According to LDA, anatase TiO2 with 1 In for Ti and 1 Cl for O in 16 formula units (lowest arrangement found, stress-free, space group Pm, the ideal anatase cell's axes a ≤ b, single domain at 0 K and fixed strain) (remark: the same calculation in r2SCAN+rVV10 missed its lab check; the cell is polar, so this may be a frozen ferroelectric's response) has an effective k value along b over ±1 MV/cm of 67.5, a b-axis polarization induced by an electric field of 1 MV/cm of 5.89 μC/cm2 and a stored energy density at 1 MV/cm along the b axis of 2.90 J/cm³.
At the LDA level, a perovskite (SrZrO3)_8 cell with 1 H inserted interstitially and Sc occupying 1 of the Zr positions (lowest arrangement found, stress-free, space group P1, pseudocubic axes a ≤ b ≤ c, single domain at 0 K and fixed strain) (remark: not checked against measurements; the cell is polar, so this may be a frozen ferroelectric's response) shows a dielectric constant along c between fields of ±1 MV/cm of 34.1, a change in c-axis polarization on applying 1 MV/cm along c with the stiffer polarity of 2.92 μC/cm2, a charged energy density at 1 MV/cm along c, in the less polarisable sense of 1.46 J/cm³, a field-induced polarization at 1 MV/cm along c (softer field polarity) of 2.93 μC/cm2 and a volumetric energy density stored on charging to 1 MV/cm along c with the softer bias polarity of 1.48 J/cm³.
At the r²SCAN+rVV10 with PBEsol's Born charges and ε∞ level, perovskite CaTiO3 with 1 Zn substituting for Ti and 1 O vacancy per 8 formula units (lowest arrangement found, stress-free, space group P1, pseudocubic axes a ≤ b ≤ c, single domain at 0 K and fixed strain) (remark: this method missed its lab check; seems to include a switch that may be irreversible; the cell is polar, so this may be a frozen ferroelectric's response; r2SCAN+rVV10 overestimates undoped CaTiO3's permittivity) shows a dielectric constant along c between fields of ±1 MV/cm of 119, a change in c-axis polarization on applying 1 MV/cm along c with the stiffer polarity of 7.30 μC/cm2, a charged energy density at 1 MV/cm along c, in the less polarisable sense of 3.25 J/cm³, a field-induced polarization at 1 MV/cm along c (softer field polarity) of 13.53 μC/cm2 and a volumetric energy density stored on charging to 1 MV/cm along c with the softer bias polarity of 5.52 J/cm³.
According to LDA, a (001) superlattice of perovskite SrTiO3 and CaTiO3 (1 and 3 cation planes in turn, stress-free, space group Pmc21, pseudocubic axes a ≤ b, single domain at 0 K and fixed strain) (remark: the same calculation in r2SCAN+rVV10 missed its lab check; the cell is polar, so this may be a frozen ferroelectric's response; omits the quantum motion that keeps real SrTiO3 non-polar) has a k value normal to the layers between fields of ±1 MV/cm of 148, an electric-field-induced polarisation along the stacking direction at 1 MV/cm of 13.05 μC/cm2 and an out-of-plane ESD at 1 MV/cm of 5.67 J/cm³.
At the GGA-PBEsol level, the 16-formula-unit anatase TiO2 cell containing 1 substitutional Gd_Ti and 1 interstitial H_i (lowest arrangement found, stress-free, space group Pm, the ideal anatase cell's axes a ≤ b, single domain at 0 K and fixed strain) (remark: the same calculation in r2SCAN+rVV10 missed its lab check; functionals disagree on whether it's polar) shows a large-signal permittivity along a over ±1 MV/cm of 60.2, a change in a-axis polarization from 0 to 1 MV/cm of 5.24 μC/cm2 and an energy storage density at 1 MV/cm along the a axis of 2.56 J/cm³.
According to r²SCAN+rVV10 with PBEsol's Born charges and ε∞, a perovskite BaZrO3 supercell of 8 formula units with 1 Zr replaced by In and another 1 by Ta (lowest arrangement found, stress-free, space group P-1, pseudocubic axes a ≤ b ≤ c, single domain at 0 K and fixed strain) (remark: not checked against measurements; its symmetry isn't settled) has an effective k value along b over ±1 MV/cm of 52.5, a b-axis polarization induced by an electric field of 1 MV/cm of 4.56 μC/cm2 and a stored energy density at 1 MV/cm along the b axis of 2.27 J/cm³.
At the r²SCAN+rVV10 with PBEsol's Born charges and ε∞ level, rock-salt (B1) MgO in which 4 Mg are replaced by Al and 2 Mg are removed, per 16 formula units (lowest arrangement found, stress-free, space group C2/m, pseudocubic axes a ≤ b ≤ c, single domain at 0 K and fixed strain) (remark: not checked against measurements; r2SCAN+rVV10 misses the rise in permittivity seen in real (Be,Mg)O films) shows a large-signal permittivity along a over ±1 MV/cm of 29.1, a change in a-axis polarization from 0 to 1 MV/cm of 2.49 μC/cm2 and an energy storage density at 1 MV/cm along the a axis of 1.21 J/cm³.
According to LDA, anatase TiO2 with 1 La for Ti and 1 V for Ti in 16 formula units (lowest arrangement found, stress-free, space group P1, the ideal anatase cell's axes a ≤ b, single domain at 0 K and fixed strain) (remark: the same calculation in r2SCAN+rVV10 missed its lab check; the cell is polar, so this may be a frozen ferroelectric's response) has a large-signal permittivity along a over ±1 MV/cm of 90.8, a field-induced polarization along a at 1 MV/cm (stiffer sense) of 6.52 μC/cm2, a dielectric energy density under 1 MV/cm applied in the less polarizable sense along a of 2.78 J/cm³, an induced dipole moment per unit volume along a at 1 MV/cm (softer bias polarity) of 9.39 μC/cm2 and a W_st (1 MV/cm, E ∥ a, softer sense) of 2.93 J/cm³.